| Formula | Space group | Theory | Remark | Result |
|---|---|---|---|---|
| PrBO3 | Pnma | HSE06 hybrid DFT | 4f levels left out | calculated smallest direct gap 6.34 eV |
| K8Sb2Se | Immm | HSE06 hybrid DFT | - | calculated smallest direct gap 1.16 eV; calculated E_g^SOC 1.01 eV; calculated min. direct gap (incl. SOC) 1.07 eV |
| ScYBa2S5 | Cmc2_1 | r2SCAN+rVV10 | - | calculated smallest direct gap 2.38 eV |
| SnZn2Se4 | I-42m | HSE06 hybrid DFT | - | calculated smallest direct gap 1.95 eV; calculated E_g^SOC 1.83 eV; calculated min. direct gap (incl. SOC) 1.83 eV |